Calculated properties

| crystal | system | theory | change in cation energy upon geometry optimization from the neutral structure [eV] |
|---|---|---|---|
| gaseous TaF2(OH) | name: difluoro(hydroxo)tantalum | ωB97M-V//ωB97X-D3(BJ) | -0.11 |